{"compound": "η-Ti3N2", "space_group": "R-3m", "method": "DFT-r2SCAN", "principal EFG component Vzz at the N site [×10²¹ V/m²]": 0.01}
{"compound": "V3PdPt4", "space_group": "Pmmm", "method": "DFT-r2SCAN", "principal EFG component Vzz at the Pd site [×10²¹ V/m²]": -4.81, "EFG asymmetry (Pd)": 0.25, "absolute value of eQV_zz/h at the palladium nucleus [MHz]": 76.8, "highest-frequency Pd NQR line [MHz]": 22.8}
{"compound": "SrCa2Pt7B2", "space_group": "R-3m", "method": "DFT-r2SCAN", "principal EFG component Vzz at the Sr site [×10²¹ V/m²]": 9.77, "EFG asymmetry (Sr)": 0.00, "absolute value of eQV_zz/h at the strontium nucleus [MHz]": 72.0, "highest-frequency Sr NQR line [MHz]": 12.0, "principal EFG component Vzz at the Ca site [×10²¹ V/m²]": -0.10, "EFG asymmetry (Ca)": 0.00}
{"compound": "C3H8NNaO6S", "space_group": "P21/c", "method": "r2SCAN+rVV10", "principal EFG component Vzz at the Na site [×10²¹ V/m²]": -0.33, "EFG asymmetry (Na)": 0.67, "absolute value of eQV_zz/h at the sodium nucleus [MHz]": 0.833, "highest-frequency Na NQR line [MHz]": 0.446, "principal EFG component Vzz at the N site [×10²¹ V/m²]": 2.93, "EFG asymmetry (N)": 0.47}
{"compound": "VCr2Ge", "space_group": "P42/mmc", "method": "DFT-r2SCAN", "principal EFG component Vzz at the V site [×10²¹ V/m²]": -1.43, "EFG asymmetry (V)": 0.38, "absolute value of eQV_zz/h at the vanadium nucleus [MHz]": 1.80, "highest-frequency V NQR line [MHz]": 0.380, "principal EFG component Vzz at the Cr site [×10²¹ V/m²]": 1.57, "EFG asymmetry (Cr)": 0.85}
{"compound": "La3NiPd", "space_group": "P21/m", "method": "DFT-r2SCAN", "principal EFG component Vzz at the Ni site [×10²¹ V/m²]": 5.87, "EFG asymmetry (Ni)": 0.40, "absolute value of eQV_zz/h at the nickel nucleus [MHz]": 23.0, "highest-frequency Ni NQR line [MHz]": 11.8, "principal EFG component Vzz at the Pd site [×10²¹ V/m²]": -7.67, "EFG asymmetry (Pd)": 0.04}
{"compound": "ScPd2Sb", "space_group": "Pmmn", "method": "DFT-r2SCAN", "principal EFG component Vzz at the Sc site [×10²¹ V/m²]": 1.22, "EFG asymmetry (Sc)": 0.81, "absolute value of eQV_zz/h at the scandium nucleus [MHz]": 6.47, "highest-frequency Sc NQR line [MHz]": 1.29, "principal EFG component Vzz at the Pd site [×10²¹ V/m²]": 2.73, "EFG asymmetry (Pd)": 0.43}
{"compound": "YRhZn3", "space_group": "P21/m", "method": "DFT-r2SCAN", "principal EFG component Vzz at the Y site [×10²¹ V/m²]": 5.54, "EFG asymmetry (Y)": 0.86, "principal EFG component Vzz at the Rh site [×10²¹ V/m²]": -3.11, "EFG asymmetry (Rh)": 0.45}
{"compound": "ZrCo4Ga3", "space_group": "R-3m", "method": "DFT-r2SCAN", "principal EFG component Vzz at the Zr site [×10²¹ V/m²]": -2.23, "EFG asymmetry (Zr)": 0.37, "absolute value of eQV_zz/h at the zirconium nucleus [MHz]": 9.49, "highest-frequency Zr NQR line [MHz]": 2.78}
{"compound": "SrPr2Sc2O7", "space_group": "I4/mmm", "method": "DFT-r2SCAN", "principal EFG component Vzz at the Sr site [×10²¹ V/m²]": 3.31, "EFG asymmetry (Sr)": 0.00, "absolute value of eQV_zz/h at the strontium nucleus [MHz]": 24.4, "highest-frequency Sr NQR line [MHz]": 4.07, "principal EFG component Vzz at the Sc site [×10²¹ V/m²]": 3.28, "EFG asymmetry (Sc)": 0.00}
{"compound": "Na2In2Te3Se", "space_group": "C2", "method": "r2SCAN+rVV10", "principal EFG component Vzz at the Na site [×10²¹ V/m²]": 0.90, "EFG asymmetry (Na)": 0.50, "absolute value of eQV_zz/h at the sodium nucleus [MHz]": 2.27, "highest-frequency Na NQR line [MHz]": 1.18, "principal EFG component Vzz at the In site [×10²¹ V/m²]": 5.04, "EFG asymmetry (In)": 0.08}
{"compound": "La3As2O7Cl", "space_group": "P42/mnm", "method": "DFT-r2SCAN", "principal EFG component Vzz at the As site [×10²¹ V/m²]": -28.1, "EFG asymmetry (As)": 0.13, "absolute value of eQV_zz/h at the arsenic nucleus [MHz]": 212, "highest-frequency As NQR line [MHz]": 106, "principal EFG component Vzz at the Cl site [×10²¹ V/m²]": 1.71, "EFG asymmetry (Cl)": 0.32}
{"compound": "CsPH2Cl8", "space_group": "P-1", "method": "r2SCAN+rVV10", "principal EFG component Vzz at the H site [×10²¹ V/m²]": 2.21, "EFG asymmetry (H)": 0.01, "absolute value of eQV_zz/h at the hydrogen nucleus [MHz]": 0.153, "highest-frequency H NQR line [MHz]": 0.115}
{"compound": "Ba2Pd6InSn", "space_group": "C2/m", "method": "DFT-r2SCAN", "principal EFG component Vzz at the Ba site [×10²¹ V/m²]": 1.72, "EFG asymmetry (Ba)": 0.19, "absolute value of eQV_zz/h at the barium nucleus [MHz]": 9.82, "highest-frequency Ba NQR line [MHz]": 4.94, "principal EFG component Vzz at the In site [×10²¹ V/m²]": -24.4, "EFG asymmetry (In)": 0.07}
{"compound": "ZrRuRhZn", "space_group": "Pmmm", "method": "DFT-r2SCAN", "principal EFG component Vzz at the Zr site [×10²¹ V/m²]": 0.89, "EFG asymmetry (Zr)": 0.77, "absolute value of eQV_zz/h at the zirconium nucleus [MHz]": 3.80, "highest-frequency Zr NQR line [MHz]": 1.04, "principal EFG component Vzz at the Ru site [×10²¹ V/m²]": -8.87, "EFG asymmetry (Ru)": 0.15}
{"compound": "La2GaAl7", "space_group": "P4mm", "method": "DFT-r2SCAN", "principal EFG component Vzz at the Ga site [×10²¹ V/m²]": 1.09, "EFG asymmetry (Ga)": 0.00, "absolute value of eQV_zz/h at the gallium nucleus [MHz]": 4.50, "highest-frequency Ga NQR line [MHz]": 2.25}
{"compound": "C11H10MoNO4Pt", "space_group": "P-1", "method": "r2SCAN+rVV10", "principal EFG component Vzz at the N site [×10²¹ V/m²]": -10.2, "EFG asymmetry (N)": 0.03, "absolute value of eQV_zz/h at the nitrogen nucleus [MHz]": 5.03, "highest-frequency N NQR line [MHz]": 3.81, "principal EFG component Vzz at the Mo site [×10²¹ V/m²]": -10.4, "EFG asymmetry (Mo)": 0.97}
{"compound": "Cs2Cu2HfSe4", "space_group": "C222", "method": "r2SCAN+rVV10", "principal EFG component Vzz at the Cs site [×10²¹ V/m²]": -5.48, "EFG asymmetry (Cs)": 0.03, "absolute value of eQV_zz/h at the cesium nucleus [MHz]": 0.455, "highest-frequency Cs NQR line [MHz]": 0.097, "principal EFG component Vzz at the Hf site [×10²¹ V/m²]": 9.33, "EFG asymmetry (Hf)": 0.05}
{"compound": "Cs2Ni3PdF12", "space_group": "R-3m", "method": "r2SCAN+U", "principal EFG component Vzz at the Cs site [×10²¹ V/m²]": 0.174, "EFG asymmetry (Cs)": 0.21, "absolute value of eQV_zz/h at the cesium nucleus [MHz]": 0.014, "highest-frequency Cs NQR line [MHz]": 0.003, "principal EFG component Vzz at the Ni site [×10²¹ V/m²]": 7.75, "EFG asymmetry (Ni)": 0.13}
{"compound": "Li7CuSi2", "space_group": "Pnma", "method": "DFT-r2SCAN", "principal EFG component Vzz at the Cu site [×10²¹ V/m²]": -7.40, "EFG asymmetry (Cu)": 0.10, "absolute value of eQV_zz/h at the copper nucleus [MHz]": 39.4, "highest-frequency Cu NQR line [MHz]": 19.7}
{"compound": "Ag3TeSe", "space_group": "R32", "method": "DFT-r2SCAN", "principal EFG component Vzz at the Ag site [×10²¹ V/m²]": 4.46, "EFG asymmetry (Ag)": 0.09, "principal EFG component Vzz at the Te site [×10²¹ V/m²]": 46.4, "EFG asymmetry (Te)": 0.00, "principal EFG component Vzz at the Se site [×10²¹ V/m²]": 12.3, "EFG asymmetry (Se)": 0.00}
{"compound": "Sc3Pd2Al3Si", "space_group": "P-62m", "method": "DFT-r2SCAN", "principal EFG component Vzz at the Si site [×10²¹ V/m²]": 0.73, "EFG asymmetry (Si)": 0.00}
{"compound": "ZnV2Te2O10", "space_group": "P-1", "method": "DFT-r2SCAN", "principal EFG component Vzz at the Zn site [×10²¹ V/m²]": -4.01, "EFG asymmetry (Zn)": 0.59, "absolute value of eQV_zz/h at the zinc nucleus [MHz]": 11.8, "highest-frequency Zn NQR line [MHz]": 3.35, "principal EFG component Vzz at the V site [×10²¹ V/m²]": -4.87, "EFG asymmetry (V)": 0.56}
{"compound": "Mn3Rh4Ge", "space_group": "I4/mmm", "method": "DFT-r2SCAN", "principal EFG component Vzz at the Rh site [×10²¹ V/m²]": 1.04, "EFG asymmetry (Rh)": 0.01, "principal EFG component Vzz at the Ge site [×10²¹ V/m²]": 0.57, "EFG asymmetry (Ge)": 0.00, "absolute value of eQV_zz/h at the germanium nucleus [MHz]": 2.69, "highest-frequency Ge NQR line [MHz]": 0.448}